crystal  symmetry  functional  atomic volume [A^3/atom]
Fr2LuAgBr6  #225  r²SCAN+SOC  35.3
CdHg6Te7  #160  r2SCAN meta-GGA  35.5